PBEsol predicts that IrRu₃Sc₄ (Im3̄m, #229) has a formation energy of -0.64 eV per atom.
PBEsol gives Hf2Ru (P-3m1) a formation energy of -0.32 eV per atom.
optB88-vdW gives Ca2Rh3Pd (R-3m) (remark: doubtful: it includes the strain energy of another functional's geometry) a formation energy of -0.59 eV per atom.
r2SCAN+rVV10 gives Sb₂Se (P4/nmm, #129) a formation energy of 0.13 eV per atom.
r2SCAN predicts that La3BiS3 (C2/m) has a formation energy of -2.11 eV per atom.
TPSS gives InAu₂Ca (Fm3̄m, #225) a formation energy of -0.57 eV per atom.
PBEsol predicts that GaRhIrSc (F4̄3m, #216) has a formation energy of -0.89 eV per atom.
rMS-RPBEl gives ordered Cs₀.₅Na₀.₅S (Imm2, #44) a formation energy of -0.82 eV per atom.
rev-vdW-DF2 predicts that TaAg₃SSe₃ (R3m, #160) has a formation energy of -0.39 eV per atom.
vdW-DF gives CuIr (P4mm, #99) a formation energy of 0.11 eV per atom.
PBEsol gives NiRhLa₂B₂N₂ (P4̄m2, #115) a formation energy of -1.12 eV per atom.
PBEsol gives Sc4C3 (I-43d) a formation energy of -0.56 eV per atom.